Al6Se5S, sheet, +2% biaxial strain in its plane
functional: PBEsol
electron affinity (EA): 3.99 eV

Hg$_3$Se$_2$Te in Imm2
functional: LDA
formation energy per atom: -0.18 eV/atom

ordered Mg$_{0.25}$Zn$_{0.75}$Se in R$\bar{3}$m
functional: PBE
remark: without LO-TO splitting
top zone-centre optical mode: 269 1/cm

MnS$_2$ in Pnnm, uniaxial strain ε = -0.75% along [100]
functional: r2SCAN
electronic DOS in a window of about ±0.2 eV centered on the Fermi energy: 0.206 states/eV per atom
maximum site-projected spin moment: 1.444 μB
lab value: unstrained MnS2 (pyrite, Pa-3): ordered moment 5 μB (for Mn)

Ge4SSe3 in Pm, +1.2% uniaxial strain along [100]
functional: rVV10
maximum first-shell bond length around selenium: 2.634 angstrom
average strain perpendicular to the loading direction: -0.366 %

CTa in P$\bar{6}$m2, at the lattice parameters of TaN
functional: PET-MAD-S 1.6 (machine-learned potential)
remark: without LO-TO splitting
top zone-centre optical mode: 533 1/cm

ordered NaTa$_{0.5}$Nb$_{0.5}$P$_2$ in C2/m
functional: PET-OMat-S (machine-learned potential)
formation energy per atom: -0.50 eV/atom

Fe$_5$Ni$_2$ in C2/m, (001)-plane biaxial strain: -1.2%
functional: PBE
maximum first-shell bond length around iron: 3.075 angstrom
relative change in the (001) interplanar spacing: 0.803 %

HgZnS2 in P3m1, -1% biaxial strain in the (11-20) plane
functional: PET-OMat-S (machine-learned potential)
mean atomic volume: 23.2 Å³/atom

ordered Sc$_{0.25}$In$_{0.25}$Al$_{0.5}$N in I$\bar{4}$2m
functional: PBEsol
mean atomic volume: 12.5 Å³/atom

ZnSiN2 in R3m, -3% biaxial strain in the (0001) plane
functional: CHGNet 0.3.0 (machine-learned potential)
strain energy per atom: 21.04 meV atom⁻¹
half-trace of the in-plane stress tensor (compression negative): -10.89 GPa

ordered W$_{0.75}$Mo$_{0.25}$Se$_{1.5}$Te$_{0.5}$ in P3m1, (0001)-plane biaxial strain: +0.75%
functional: PBE+D3(BJ)
lattice constant a: 3.358 angstrom
c: 25.97 angstrom
mass density: 9.012 g/cc
avg. NN distance r$_{NN}$: 2.574 angstrom
minimum first-shell coordination distance d$_{min}$ of W: 2.543 angstrom
maximum first-shell bond length around tungsten: 2.712 angstrom